Calculated properties

When tetragonal Hg2 Se1 Te1 (P-4m2) ([110], [001] shear strain component = +3.6%) is calculated with WC, the energy relative to the unstrained structure is 2.253 meV/atom and the tangential stress is 0.651 GPa.
We ran DFT-PBE on a nanosheet of S1 Se1 W1 (uniaxial Δa/a0 = +1.5%, with a the shortest lattice vector) and found that its energy relative to the unstrained structure is 2.570 meV/atom and its 2D uniaxial stress σ (positive in tension) is 1.784 N/m.
When Mn2Fe2PdNi3 (Pmmm) (-1.5% uniaxial strain along [010]) is calculated with MACE-MPA-0 (machine-learned potential), the energy relative to the unstrained structure is 1.000 meV/atom and the uniaxial stress (tension positive) is -1.739 GPa.
We ran MACE-MPA-0 (machine-learned potential) on trigonal C3 Si2 Ta1 (P3m1) (+1% equibiaxial strain in (11-20)) and found that its energy relative to the unstrained structure is 2.737 meV/atom and its average in-plane stress (tensile positive) is 3.710 GPa.
We ran DFT-PBEsol on monoclinic Ge8 Se3 Te5 (Cm) ((001)-plane biaxial strain: +3%, cell clamped out of plane) and found that its energy relative to the unstrained structure is 12.19 meV/atom and its average in-plane stress (tensile positive) is 2.636 GPa.
When cubic Ag2 Li1 (Fd-3m) (-1% equibiaxial strain in (001)) is calculated with MACE-MPA-0 (machine-learned potential), the energy relative to the unstrained structure is 0.768 meV/atom and the average in-plane stress (tensile positive) is -0.619 GPa.
We ran DFT-PBE on orthorhombic Hf1 O8 Zr3 (Pmm2) ([100], [010] shear strain component = +6.75%) and found that its energy relative to the unstrained structure is 25.57 meV/atom and its tangential stress is 10.53 GPa.
When Sc3In2N5 (C2/m) (+1% uniaxial strain along [001]) is calculated with DFT-PBE, the energy relative to the unstrained structure is 1.262 meV/atom and the uniaxial stress (tension positive) is 3.242 GPa.
When rhombohedral Al5 As5 In2 Sb2 (R3m) (+2% equibiaxial strain in (0001)) is calculated with DFT-PBE, the energy relative to the unstrained structure is 7.778 meV/atom and the average in-plane stress (tensile positive) is 2.243 GPa.
When orthorhombic Al4 As3 P1 (Pmm2) (+2% equibiaxial strain in (001)) is calculated with GFN1-xTB (tight binding), the energy relative to the unstrained structure is 4.256 meV/atom and the average in-plane stress (tensile positive) is 1.533 GPa.
When trigonal Ga2 In2 Se3 Te1 (P3m1) ([11-20], [0001] shear strain component = +3.6%) is calculated with PBE+D3(BJ), the energy relative to the unstrained structure is 0.991 meV/atom and the tangential stress is 0.300 GPa.
When Sr2HfTiO6 (Pmm2) (+3% biaxial strain in the (001) plane) is calculated with DFT-PBEsol, the energy relative to the unstrained structure is 24.09 meV/atom and the average in-plane stress (tensile positive) is 9.807 GPa.
When sphalerite (zinc sulphide) (+1.2% equibiaxial strain in (001)) is calculated with PET-OMat-S+D3(BJ) (machine-learned potential), the energy relative to the unstrained structure is 1.497 meV/atom and the average in-plane stress (tensile positive) is 1.047 GPa.
We ran DFT-PBE on tetragonal Lu1 Na1 O2 (I4₁/amd) (+0.75% equibiaxial strain in (001)) and found that its energy relative to the unstrained structure is 1.087 meV/atom and its average in-plane stress (tensile positive) is 1.909 GPa.
When Mg2Pd3O8 (P63mc) (+2.25% shear strain between [1-100] and [0001]) is calculated with PET-OMAD-S (machine-learned potential), the energy relative to the unstrained structure is 0.719 meV/atom and the tangential stress is 0.939 GPa.
When scheelite-type zirconium orthosilicate (-1% equibiaxial strain in (001)) is calculated with SevenNet-0+D3(BJ) (machine-learned potential), the energy relative to the unstrained structure is 2.674 meV/atom and the average in-plane stress (tensile positive) is -4.323 GPa.
We ran PET-OMat-S (machine-learned potential) on FeCoGeSi (P21) (+1.5% biaxial strain in the (001) plane) and found that its energy relative to the unstrained structure is 4.735 meV/atom and its average in-plane stress (tensile positive) is 4.207 GPa.
When trigonal Cd4 Hg2 S1 Se5 (P3m1) (+0.8% equibiaxial strain in (11-20)) is calculated with PBE+D3(BJ), the energy relative to the unstrained structure is 0.539 meV/atom and the average in-plane stress (tensile positive) is 0.482 GPa.
We ran DFT-PBEsol on ZrO2 (P42/nmc) (+1% uniaxial strain along [110]) and found that its energy relative to the unstrained structure is 1.353 meV/atom and its uniaxial stress (tension positive) is 4.205 GPa.
When tetragonal Cd4 Hg1 Se5 (I-4m2) ((100)-plane biaxial strain: +3%, cell clamped out of plane) is calculated with DFT-PBEsol, the energy relative to the unstrained structure is 16.26 meV/atom and the average in-plane stress (tensile positive) is 3.050 GPa.
When orthorhombic Cd1 S1 Se1 Zn1 (Pmm2) ((001)-plane biaxial strain: -3%, cell clamped out of plane) is calculated with Stillinger-Weber (force field), the energy relative to the unstrained structure is 21.22 meV/atom and the average in-plane stress (tensile positive) is -4.981 GPa.
We ran PBE+D3(BJ) on wurtzite ZnTe (P63mc) (+0.8% biaxial strain in the (0001) plane) and found that its energy relative to the unstrained structure is 0.918 meV/atom and its average in-plane stress (tensile positive) is 0.830 GPa.
We ran PBEsol+D3 on trigonal Li1 Na1 S2 (P3m1) ((0001)-plane biaxial strain: +1.5%, cell clamped out of plane) and found that its energy relative to the unstrained structure is 2.278 meV/atom and its average in-plane stress (tensile positive) is 1.259 GPa.
We ran MS2 on hexagonal Ag3 Li1 (P6₃/mmc) (+1% equibiaxial strain in (0001)) (remark: doubtful: it includes the strain energy of another functional's geometry) and found that its energy relative to the unstrained structure is 0.612 meV/atom.
When tetragonal As1 In2 Sb1 (P-4m2) (+2% equibiaxial strain in (001)) is calculated with PET-OMAD-S (machine-learned potential), the energy relative to the unstrained structure is 4.501 meV/atom and the average in-plane stress (tensile positive) is 1.125 GPa.
We ran SevenNet-0 (machine-learned potential) on monoclinic Al4 Ni3 Pt1 (Pm) (under uniaxial strain of +3% in the [010] direction) and found that its energy relative to the unstrained structure is 4.415 meV/atom and its uniaxial stress (tension positive) is 3.784 GPa.
We ran PBE+D4 on tetragonal Al1 Na1 Te2 (I4/mcm) (under uniaxial strain of +3% in the [100] direction) and found that its energy relative to the unstrained structure is 0.257 meV/atom and its uniaxial stress (tension positive) is 0.137 GPa.
We ran DFT-PBEsol on monoclinic Pb2 Se5 Sn8 Te5 (Cm) ((001)-plane biaxial strain: -2.4%, cell clamped out of plane) and found that its energy relative to the unstrained structure is 12.25 meV/atom and its average in-plane stress (tensile positive) is -3.033 GPa.
When Mo6InS8 (R-3) (-2.25% biaxial strain in the (0001) plane, other dimensions held) is calculated with DFT-r2SCAN, the energy relative to the unstrained structure is 9.234 meV/atom and the average in-plane stress (tensile positive) is -3.831 GPa.
When Sc6InN7 (R-3m) (+3% biaxial strain in the (0001) plane) is calculated with MACE-MPA-0 (machine-learned potential), the energy relative to the unstrained structure is 28.44 meV/atom and the average in-plane stress (tensile positive) is 12.40 GPa.
When orthorhombic Ta2 W1 (Fmmm) (under uniaxial strain of +1.5% in the [100] direction) is calculated with PET-OMAD-S (machine-learned potential), the energy relative to the unstrained structure is 1.483 meV/atom and the uniaxial stress (tension positive) is 1.864 GPa.
When monoclinic As5 Ga4 In2 P1 (Pm) (+2.4% equibiaxial strain in (001)) is calculated with DFT-PBE, the energy relative to the unstrained structure is 10.72 meV/atom and the average in-plane stress (tensile positive) is 2.824 GPa.